Formula & System & Method & Remark & E_seg vs. substitutional solute in bulk Mo (E_seg < 0: segregation favored) [eV] \\
\hline
bcc Mo Σ3 (112)[11̄0] symmetric tilt grain boundary containing Ti solute & substituted for the most compressed Mo atom, one solute atom per 0.73 nm² of grain boundary & r²SCAN & this method missed its lab check & 0.17 \\